- CuAl$_2$ in I4/mcm, no. 140, freestanding 0.8-nm-thick (100)-oriented thin film, 8-layer slab, Al-terminated on both sides, outermost Al–Al interlayer spacing 1.09 Å before relaxation, ordered F adlayer on the top surface at 3.5 atoms/nm²: DFT-r2SCAN adsorbate height h_F measured from the film's topmost atom 1.61 Å, shortest F(ads)–Al interatomic distance 1.67 Å
- NiSi in Pnma, free-standing 0.67 nm thick (010) film, 4 atomic layers, with 3.5 F atoms/nm² adsorbed in an ordered layer on the top face: DFT-r2SCAN adsorbate height h_F measured from the film's topmost atom 1.48 Å, shortest F(ads)–Si interatomic distance 1.62 Å
- RuAl in Pm-3m, free-standing 0.75 nm thick (100) film, 5 atomic layers, both faces Al-terminated, with 5.6 F atoms/nm² adsorbed in an ordered layer on the top face: DFT-r2SCAN adsorbate height h_F measured from the film's topmost atom 1.68 Å, shortest F(ads)–Al interatomic distance 1.68 Å
- CoSi2 in Fm-3m, free-standing 1.23 nm thick (111) film, 12 atomic layers, both faces Si-terminated and cut 0.77 Å above the next Co layer, with 8.2 F atoms/nm² adsorbed in an ordered layer on the top face: DFT-r2SCAN adsorbate height h_F measured from the film's topmost atom 1.60 Å, shortest F(ads)–Si interatomic distance 1.60 Å
- NiAl in Pm-3m, free-standing 0.72 nm thick (100) film, 5 atomic layers, both faces Al-terminated, with 6.1 F atoms/nm² adsorbed in an ordered layer on the top face: DFT-r2SCAN adsorbate height h_F measured from the film's topmost atom 1.68 Å, shortest F(ads)–Al interatomic distance 1.68 Å
- Ir in Fm-3m, free-standing 0.67 nm thick (111) film, 3 atomic layers, with 7.8 F atoms/nm² adsorbed in an ordered layer on the top face: DFT-r2SCAN adsorbate height h_F measured from the film's topmost atom 1.93 Å, shortest F(ads)–Ir interatomic distance 1.93 Å
- Ru in P63/mmc, free-standing 1.07 nm thick (0001) film, 5 atomic layers, with 7.9 F atoms/nm² adsorbed in an ordered layer on the top face: DFT-r2SCAN adsorbate height h_F measured from the film's topmost atom 1.64 Å, shortest F(ads)–Ru interatomic distance 2.12 Å
- MoSi$_2$ in I4/mmm, no. 139, freestanding 0.59-nm-thick (101)-oriented thin film, 6-atomic-layer slab, Si-terminated on both sides, unrelaxed spacing of 0.99 Å to the subsurface Mo layer, ordered F adlayer of 7.4 atoms/nm² on the top surface: DFT-r2SCAN adsorbate height h_F measured from the film's topmost atom 1.22 Å, shortest F(ads)–Si interatomic distance 1.67 Å